Calculated properties

NiSi (Pnma), Li migration by the vacancy mechanism, on Si's site, paired with a vacancy of Si, axes b < a < c; r2SCAN (remark: not checked against measurements); solute–vacancy binding enthalpy at 0 K (positive when the pair is bound): -0.14 eV
TaC (Fm-3m), Ni migration by the vacancy mechanism, on C's site, paired with a vacancy of C; PBEsol on r2SCAN geometries (remark: not checked against measurements); solute–vacancy binding enthalpy at 0 K (positive when the pair is bound): 0.08 eV